Simulation summary

1. otherwise hydrogen-terminated Si(001) 2x1 surface whose outermost substrate layer is Ge, reaction SiHCl* → Si* + HCl(g) (elimination from an adsorbed fragment; the group's Cl leaves with one of its own H atoms) bridging the two atoms of one dimer (Ge and Ge), 2.36 nm² cell: transition-state theory on rev-vdW-DF2//r2SCAN+rVV10 (remark: not checked against measurements) log10 of the rate constant of crossing the barrier in s⁻¹ (400 °C) -3.5, log10 of the rate constant of crossing the barrier in s⁻¹ (600 °C) 0.5, log10 of the rate constant of crossing the barrier in s⁻¹ (800 °C) 3.0, log10 of the rate constant of crossing the barrier in s⁻¹ (1000 °C) 4.7